{"formula": "MgSn4Se5", "sg": "R-3m", "case": "biaxial ε_∥ = -0.5%, (0001) plane", "xc": "PET-OMat-S (machine-learned potential)", "E_strain [meV atom⁻¹]": 0.240, "mean in-plane stress (negative in compression) [GPa]": -0.292}
{"formula": "WIrTiAl", "sg": "F-43m", "case": "with the lattice vectors of NbIrTiAl", "xc": "MACE-MPA-0 (machine-learned potential)", "remark": "without LO-TO splitting", "maximum zone-center phonon frequency (no LO-TO splitting) [1/cm]": 254}
{"formula": "InGa2Al2P5", "sg": "I-4m2", "xc": "r2SCAN", "average electron effective mass [m0]": 0.31}
{"formula": "Sn2TiSe6", "sg": "C2/m", "xc": "r²SCAN+rVV10", "average volume per atom [Å^3/atom]": 25.2}